First-principles data

Crystal  System  Functional  Remark  Magnitude of the negative IR difference peak per cell, as the intensity of one line of equal height [km/mol]
amorphous SiO2 with 4.1 OH per nm²  loss peak (mostly the bend of OH bonded to Si; the higher in wavenumber of 2 such) in the infrared difference spectrum (after less before, reacting groups only, field normal to the surface, 20 cm-1 line width) of the step O-H* + O-Hf(C5H5)(NMe2)2* → (O)2Hf(C5H5)(NMe2)* + HNMe2 (earlier: HfCp(NMe2)3 binds at O-H and loses NMe2 as HNMe2), 1.5 nm² cell  r²SCAN+rVV10  not checked against measurements; one small patch, and a learned potential made the glass; the product may have lower forms  9.4
β-Si3N4(0001) with 6.0 NH2 and 6.0 NH per nm²  loss peak (mostly the scissor of NH2 bonded to Si) in the infrared difference spectrum (after less before, reacting groups only, field normal to the surface, 20 cm-1 line width) of the step N-H* + HfCp(NMe2)3 → N-Hf(C5H5)(NMe2)2* + HNMe2, 1.5 nm² cell  r²SCAN+rVV10  not checked against measurements; the product may have lower forms  80
otherwise hydrogen-terminated 4H-SiC(11$\bar{2}$0) surface  loss peak (mostly the Si-H stretch of SiH bonded to three C; the higher in wavenumber of 2 such) in the infrared difference spectrum (after less before, reacting groups only, field normal to the surface, 20 cm-1 line width) of the step SiH4(g) → SiH3* + H* (at two bonded surface atoms (bare Si and bare C)), computational cell 1.1 nm² in area  r²SCAN+rVV10  not checked against measurements; the product may have lower forms  9.8
Si(110) surface with all other sites capped by H  loss peak (mostly the Si-H stretch of SiH bonded to three Si) in the infrared difference spectrum (after less before, reacting groups only, field normal to the surface, 20 cm-1 line width) of the step SiHCl3(g) → SiCl3* + H* (at two bonded surface atoms (bare Si and bare Si)), computational cell 1.3 nm² in area  r²SCAN+rVV10  not checked against measurements; this method's intensities are noisy on Si and Ge, and weak ones by twofold or more; the product may have lower forms  30